DFT results

Task: estimate the r²SCAN result for LaNiCu in C2/m.
Answer: ε″ (interband, 3 eV) 15 and ε″ (interband, 5 eV) 6.8

Task: estimate the r²SCAN + spin-orbit coupling result for the sodium lithium titanium selenide Na2Li2TiSe4 in #121.
Answer: VB spin splitting 56 meV, valence-band spin-splitting strength αv 0.40 eV Å and conduction-electron spin splitting 0.00 meV